DFT results

L12 FeNi₃, isolated Cr impurity by r²SCAN (remark: it replaces Fe) → ΔH_sol at saturation 0.02 eV, misfit volume ΔV 1.5 Å³ per solute atom, solute magnetic moment 2.8 μB